Simulation summary

Calculations on MnIr3O4F6 (Fm-3m) with DFT-r2SCAN yield a net spin moment of 0.4 μB/atom. Calculations on rock salt chromium monotelluride with DFT-PBEsol yield an electronic density of states near the Fermi level (within about 0.2 eV) of 0.453 states/eV per atom, a mean Fermi velocity ⟨vF⟩ of 6.861 10⁵ m/s, a spin polarisation in the vicinity of the Fermi level of 75.03 % and a maximum local spin moment of 3.656 μB. In the lab, CrTe (NiAs type, P63/mmc) shows an ordered moment of 2.45 μB (for Cr). Calculations on zinc(II) sulfide (P63mc) (started as P63mc (form 1)) with optB88-vdW (remark: doubtful: it includes the strain energy of another functional's geometry) yield an E_form of -1.0 eV atom⁻¹. When ZnS (phase not stated) is measured, the formation enthalpy is -205.98 kJ/mol, or -1.0674 eV/atom (298.15 K). Calculations on WCrN (P4/nmm) (+2% uniaxial strain along [110]) with PET-OMat-S (machine-learned potential) yield an energy difference ΔE with respect to the unstrained lattice of 8.295 meV atom⁻¹ and a σ (uniaxial, tension positive) of 11.99 GPa. Calculations on Pb2TiTaO6 (P4/mmm) (-0.8% uniaxial strain along [110]) with DFT (LDA) yield a computed electronic band gap of 0.0 eV. With rSCAN, we obtain for Ti2NF2Cl (Pmmm) an electronic density of states near the Fermi level (within about 0.2 eV) of 0.408 states/eV per atom. Calculations on a two-dimensional (2D) nanosheet of Zr2P2ClBr with DFT-PBEsol (remark: doubtful) yield an E_vac − E_VBM of 4.1 eV. With DFT-PBE, we obtain for YLaSi2O7 (C2) a θD^el of 454.4 K.